Task: estimate the r2SCAN+rVV10 on rev-vdW-DF2 geometries result for an ordered monolayer of the thiol C12H26S (R-SH → RS* + ½ H2, R = dodecyl) on bare CoSi2(111), ending in a Si-Co-Si trilayer (coverage 5.47 molecules nm⁻², 2 per surface cell) (remark: not checked against measurements).
Answer: grafting energy per molecule from the vapour onto the ungrafted surface (favourable when negative) -1.56 eV and work function of the unfunctionalized surface 5.34 eV

Q: What does BEEF-vdW on rev-vdW-DF2 geometries give for an ordered monolayer of the carboxylic acid C9H18O2 (R-COOH → RCOO* + H*, R = octyl, H* on a surface anion) on adsorbate-free rutile-type GeO₂(110) (coverage 2.8 molecules nm⁻², 1 per surface cell) (remark: not checked against measurements; sensitive to the slab's thickness)?
A: The grafting energy per molecule from the vapour onto the ungrafted surface (favourable when negative) is -1.99 eV.

Q: What does rev-vdW-DF2 give for an ordered monolayer of the sulfonic acid C4H10O3S (R-SO3H → RSO3* + ½ H2, R = butyl) on adsorbate-free RuAl(110) (coverage 3.19 molecules nm⁻², 2 per surface cell) (remark: not checked against measurements; r2SCAN+rVV10's magnetism here may be an artefact)?
A: The grafting energy per molecule from the vapour onto the ungrafted surface (favourable when negative) is -1.90 eV, the SAM formation energy per area vs the unfunctionalized surface and gas-phase precursor (favorable when negative) is -6.1 eV/nm² and the work function of the unfunctionalized surface is 4.95 eV.

Q: What does BEEF-vdW on rev-vdW-DF2 geometries give for an ordered monolayer of the alkyne C20H38 (R-C≡CH → RCC* + ½ H2, R = octadecyl) on clean Co(0001) (coverage 4.76 molecules nm⁻², 1 per surface cell) (remark: not checked against measurements)?
A: The grafting energy per molecule from the vapour onto the ungrafted surface (favourable when negative) is -2.49 eV and the work function of the unfunctionalized surface is 5.14 eV.

Task: estimate the BEEF-vdW on rev-vdW-DF2 geometries result for an ordered monolayer of the amine C18H39N (R-NH2 → RNH2*, R = octadecyl) on adsorbate-free W₂N(001) (tetragonal, β-Mo₂N prototype) (coverage 3.64 molecules nm⁻², 2 per surface cell) (remark: not checked against measurements; the uncoated surface has a lower, rebuilt form).
Answer: grafting energy per molecule from the vapour onto the ungrafted surface (favourable when negative) -2.05 eV

Task: estimate the r2SCAN+rVV10 on rev-vdW-DF2 geometries result for an ordered monolayer of the phosphonic acid C7H9O3P (R-PO(OH)2 → RPO3H* + ½ H2, R = benzyl) on clean W(110) (coverage 3.54 molecules nm⁻², 1 per surface cell) (remark: not checked against measurements).
Answer: grafting energy per molecule from the vapour onto the ungrafted surface (favourable when negative) -3.32 eV and work function of the unfunctionalized surface 5.02 eV

Q: What does rev-vdW-DF2 give for an ordered monolayer of the carboxylic acid C13H10O2 (R-COOH → RCOO* + ½ H2, R = biphenyl-4-yl) on clean Al(111) (coverage 4.15 molecules nm⁻², 2 per surface cell) (remark: not checked against measurements; a thicker slab binds a little more weakly)?
A: The grafting energy per molecule from the vapour onto the ungrafted surface (favourable when negative) is -2.45 eV and the SAM formation energy per area vs the unfunctionalized surface and gas-phase precursor (favorable when negative) is -10.2 eV/nm².

Task: estimate the BEEF-vdW on rev-vdW-DF2 geometries result for an ordered monolayer of the phosphonic acid C12H24F3O3P (R-PO(OH)2 → RPO3H* + ½ H2, R = 12,12,12-trifluorododecyl) on clean Au(111) (coverage 3.92 molecules nm⁻², 2 per surface cell) (remark: not checked against measurements; without the herringbone reconstruction).
Answer: grafting energy per molecule from the vapour onto the ungrafted surface (favourable when negative) -0.81 eV and work function of the unfunctionalized surface 5.39 eV

Task: estimate the r2SCAN+rVV10 on rev-vdW-DF2 geometries result for an ordered monolayer of the phosphonic acid C7H9O3P (R-PO(OH)2 → RPO3H* + H*, R = benzyl, H* on a surface anion) on pristine anatase TiO₂(101) (coverage 3.45 molecules nm⁻², 2 per surface cell) (remark: not checked against measurements).
Answer: grafting energy per molecule from the vapour onto the ungrafted surface (favourable when negative) -2.70 eV

Q: What does BEEF-vdW on rev-vdW-DF2 geometries give for an ordered monolayer of the carboxylic acid C9H18O2 (R-COOH → RCOO* + ½ H2, R = octyl) on bare Rh(111) (4.6 molecules per nm², 2 per cell) (remark: not checked against measurements)?
A: The grafting energy per molecule from the vapour onto the ungrafted surface (favourable when negative) is -0.97 eV and the work function of the unfunctionalized surface is 5.36 eV.

Q: What does r2SCAN+rVV10 on rev-vdW-DF2 geometries give for an ordered monolayer of the carboxylic acid C13H26O2 (R-COOH → RCOO* + H*, R = dodecyl, H* on a surface anion) on bare hexagonal La2O3(0001) (3.74 molecules per nm², 2 per cell) (remark: not checked against measurements; includes a rearrangement of the surface)?
A: The grafting energy per molecule from the vapour onto the ungrafted surface (favourable when negative) is -3.13 eV.

Task: estimate the r2SCAN+rVV10 on rev-vdW-DF2 geometries result for an ordered monolayer of the thiol C12H26S (R-SH → RS* + H*, R = dodecyl, H* on a surface anion) on bare (010) facet of the β polymorph of Ga₂O₃ (coverage 4.37 molecules nm⁻², 3 per surface cell) (remark: not checked against measurements; the uncoated surface has a lower, rebuilt form; includes a rearrangement of the surface).
Answer: grafting energy per molecule from the vapour onto the ungrafted surface (favourable when negative) -3.11 eV

Task: estimate the r2SCAN+rVV10 on rev-vdW-DF2 geometries result for an ordered monolayer of the carboxylic acid C7H6O2 (R-COOH → RCOO* + ½ H2, R = phenyl) on adsorbate-free TiC(100) (coverage 3.06 molecules nm⁻², 2 per surface cell) (remark: not checked against measurements).
Answer: grafting energy per molecule from the vapour onto the ungrafted surface (favourable when negative) -1.35 eV and work function of the unfunctionalized surface 4.55 eV

Task: estimate the rev-vdW-DF2 result for an ordered monolayer of the sulfonic acid C8H18O3S (R-SO3H → RSO3* + ½ H2, R = octyl) on adsorbate-free TiN(100) (coverage 4.48 molecules nm⁻², 2 per surface cell) (remark: not checked against measurements).
Answer: grafting energy per molecule from the vapour onto the ungrafted surface (favourable when negative) -3.19 eV, SAM formation energy per area vs the unfunctionalized surface and gas-phase precursor (favorable when negative) -14.3 eV/nm² and work function of the unfunctionalized surface 3.19 eV

Q: What does optB88-vdW on rev-vdW-DF2 geometries give for an ordered monolayer of the carboxylic acid C5H10O2 (R-COOH → RCOO* + ½ H2, R = butyl) on clean Ti(0001) (coverage 3.85 molecules nm⁻², 2 per surface cell) (remark: not checked against measurements; r2SCAN+rVV10's magnetism here may be an artefact; a carboxylate has bent over, and binds through its carbon too; without spin, though the layer may be magnetic)?
A: The grafting energy per molecule from the vapour onto the ungrafted surface (favourable when negative) is -5.41 eV.

Task: estimate the r2SCAN+rVV10 on rev-vdW-DF2 geometries result for an ordered monolayer of the carboxylic acid C7H6O2 (R-COOH → RCOO* + H*, R = phenyl, H* on a surface anion) on adsorbate-free GaN(101̄0) (coverage 4.06 molecules nm⁻², 2 per surface cell) (remark: not checked against measurements).
Answer: grafting energy per molecule from the vapour onto the ungrafted surface (favourable when negative) -3.72 eV